DFT results

Ag2NaK3P2 (Pm, #6) was studied in r2SCAN+rVV10 shifted to the HSE06 gap, where its calculated absorption onset energy minus bandgap equals 0.40 eV, its optical absorption edge at 10 μm⁻¹ (direct transitions only) equals 2.24 eV and its limiting efficiency of a 0.5-micrometre-thick solar cell based on the direct absorption spectrum equals 17.9 %. Within r²SCAN, Al3Cu2NiHf2Sc (Amm2, #38) is found to have an absorption cross section per unit volume of a small sphere in water from 400 to 700 nm of 15 μm²/μm³ and an absorption cross section per unit volume of a small sphere in water from 700 to 1350 nm of 6.0 μm²/μm³. Sr2AlO3F (P4/nmm) was studied in r²SCAN, where its minimum Al–O interatomic distance equals 1.81 Å, its minimum Sr–O interatomic distance equals 2.49 Å and its minimum Sr–F interatomic distance equals 2.54 Å. Within r2SCAN+rVV10 shifted to the HSE06 gap, PuIn2RbBr6 (P1, #1) is found to have a refractive index for 589 nm light polarised at an angle of 24° to the a-axis of 1.91, a refractive index at 589 nm in a direction 50° from the b axis of 1.94 and an index of refraction at 589 nm for light polarized 48° from the c-axis of 1.94.